Simulation summary

r2SCAN meta-GGA gives IrSbSe (No. 29) a maximum eigenvalue of the hole effective-mass tensor of 0.61 mₑ, a VB1–VB2 splitting at the VBM of 0.41 eV, a minimum CB to CB+1 separation ΔE_min around the CBM of 0.45 eV, a minimum VB1–VB2 splitting over states near the VBM of 0.08 eV and an average effective mass of the heavier carrier of 0.71 mₑ.
r2SCAN meta-GGA predicts that LaAcO2Te (Cmmm) has a maximum eigenvalue of the hole effective-mass tensor of 7.16 mₑ, a VB1–VB2 splitting at the VBM of 0.27 eV, a minimum CB to CB+1 separation ΔE_min around the CBM of 0.11 eV, a minimum VB1–VB2 splitting over states near the VBM of 0.00 eV, an energy separation between the CBM and the opposite-spin conduction band edge of 0.00 eV and a depth of the highest opposite-spin valence state below the valence band maximum of 0.00 eV.
r2SCAN+rVV10 predicts that TlLaCd3Se5 (No. 156) has a maximum eigenvalue of the hole effective-mass tensor of 1.25 mₑ, a VB1–VB2 splitting at the VBM of 0.66 eV, a minimum CB to CB+1 separation ΔE_min around the CBM of 0.73 eV, a minimum VB1–VB2 splitting over states near the VBM of 0.41 eV, an energy separation between the CBM and the opposite-spin conduction band edge of 0.00 eV and a depth of the highest opposite-spin valence state below the valence band maximum of 0.00 eV.
r2SCAN meta-GGA gives scheelite-type SrMoO4 (I41/a) a maximum eigenvalue of the hole effective-mass tensor of 12.31 mₑ, a VB1–VB2 splitting at the VBM of 0.00 eV, a minimum CB to CB+1 separation ΔE_min around the CBM of 0.10 eV and a minimum VB1–VB2 splitting over states near the VBM of 0.00 eV.
r2SCAN+rVV10 gives gold monoiodide (No. 67) a maximum eigenvalue of the hole effective-mass tensor of 0.69 mₑ, a VB1–VB2 splitting at the VBM of 0.74 eV, a minimum CB to CB+1 separation ΔE_min around the CBM of 0.00 eV, a minimum VB1–VB2 splitting over states near the VBM of 0.68 eV, a maximum electron or hole effective mass over all directions of 1.00 mₑ and a greater of the density-of-states masses mde and mdh of 1.32 mₑ.
r2SCAN meta-GGA gives Na3Ge3AsP2 (No. 156) a maximum eigenvalue of the hole effective-mass tensor of 2.82 mₑ, a VB1–VB2 splitting at the VBM of 1.07 eV and a p-type Nv*K* of 21.4.
r2SCAN meta-GGA gives CaSn(BO3)2 (R-3) a maximum eigenvalue of the hole effective-mass tensor of 9.29 mₑ, a VB1–VB2 splitting at the VBM of 0.32 eV, a minimum CB to CB+1 separation ΔE_min around the CBM of 2.68 eV, a minimum VB1–VB2 splitting over states near the VBM of 0.02 eV, an energy separation between the CBM and the opposite-spin conduction band edge of 0.00 eV and a depth of the highest opposite-spin valence state below the valence band maximum of 0.00 eV.
r2SCAN meta-GGA gives ScInS2 (P63/mmc) a maximum eigenvalue of the hole effective-mass tensor of 0.69 mₑ, a valence-band DOS effective mass of 0.41 mₑ, a VB1–VB2 splitting at the VBM of 1.35 eV, a minimum VB1–VB2 splitting over states near the VBM of 1.25 eV and a limited electron density-of-states effective mass of 0.85 mₑ.
r2SCAN+rVV10 predicts that ScRhTe (F-43m) has a maximum eigenvalue of the hole effective-mass tensor of 0.31 mₑ, a VB1–VB2 splitting at the VBM of 0.00 eV, a minimum CB to CB+1 separation ΔE_min around the CBM of 0.50 eV, a minimum VB1–VB2 splitting over states near the VBM of 0.00 eV and a conduction-band complexity factor of 12.1.
r2SCAN+rVV10 predicts that In2Te2Se (No. 9) has a maximum eigenvalue of the hole effective-mass tensor of 2.01 mₑ, a VB1–VB2 splitting at the VBM of 0.03 eV, a minimum CB to CB+1 separation ΔE_min around the CBM of 0.11 eV and a minimum VB1–VB2 splitting over states near the VBM of 0.01 eV.
r2SCAN+rVV10 predicts that Ca2Mn4As3P (No. 12) has a maximum eigenvalue of the hole effective-mass tensor of 1.36 mₑ, a VB1–VB2 splitting at the VBM of 0.00 eV, a minimum CB to CB+1 separation ΔE_min around the CBM of 0.01 eV, a minimum VB1–VB2 splitting over states near the VBM of 0.00 eV, an energy separation between the CBM and the opposite-spin conduction band edge of 0.00 eV and a depth of the highest opposite-spin valence state below the valence band maximum of 0.00 eV.
r2SCAN+rVV10 gives cesium silver antimony chloride double perovskite a maximum eigenvalue of the hole effective-mass tensor of 0.42 mₑ, a VB1–VB2 splitting at the VBM of 1.27 eV, a minimum CB to CB+1 separation ΔE_min around the CBM of 1.87 eV, a minimum VB1–VB2 splitting over states near the VBM of 1.17 eV, a maximum electron or hole effective mass over all directions of 0.42 mₑ and a greater of the density-of-states masses mde and mdh of 1.12 mₑ.